Computed values

monoclinic gallia, copper substitutional on gallium, charge -1, spin 1/2, on the Ga site with 6 O at a mean 2.00 Å, about C1 symmetry, nucleus: O with 3 Ga at 1.85 to 2.07 Å and 1 Cu at 1.99 Å, 1.99 Å from the atom with the most spin by r2SCAN on HSE06 geometries (remark: in a test radical the isotropic part was over 25% off the all-electron value) -> ¹⁷O isotropic hyperfine coupling constant -47.5 MHz, ¹⁷O dipolar hyperfine coupling T (A∥ = a_iso + 2T) -14.8 MHz
InGaZnO4 (space group P2/m), Si on Ga's site next to a vacancy of Zn, Ga and Zn ordered in rows, charge 0, spin 1/2, about C1 symmetry, nucleus: O with 2 Ga at 1.87 to 2.18 Å and 2 Zn at 2.01 to 2.03 Å, 2.54 Å from the atom with the most spin by r2SCAN on HSE06 geometries (remark: this charge is never the stable one; in a test radical the isotropic part was over 25% off the all-electron value) -> ¹⁷O isotropic hyperfine coupling constant -13.5 MHz, ¹⁷O dipolar hyperfine coupling T (A∥ = a_iso + 2T) -15.6 MHz
alpha-quartz silicon dioxide (space group P3221), complex of lithium in an interstitial position and a missing silicon atom, charge -2, spin 1/2, about C1 symmetry, nucleus: O with 2 Si at 1.60 to 1.65 Å, 4.83 Å from the atom with the most spin by r2SCAN on HSE06 geometries (remark: HSE06, which gave the structure, may spread the hole too far; in a test radical the isotropic part was over 25% off the all-electron value) -> ¹⁷O isotropic hyperfine coupling constant -5.18 MHz, ¹⁷O dipolar hyperfine coupling T (A∥ = a_iso + 2T) -2.60 MHz
sapphire (aluminium oxide), complex of a missing oxygen atom and a carbon substitutional on aluminum, charge 0, spin 1/2, about C1 symmetry, nucleus: O with 3 Al at 1.76 to 1.84 Å, 2.75 Å from the atom with the most spin by r2SCAN on HSE06 geometries (remark: this charge is never the stable one; in a test radical the isotropic part was over 25% off the all-electron value) -> ¹⁷O isotropic hyperfine coupling constant -11.4 MHz, ¹⁷O dipolar hyperfine coupling T (A∥ = a_iso + 2T) -3.51 MHz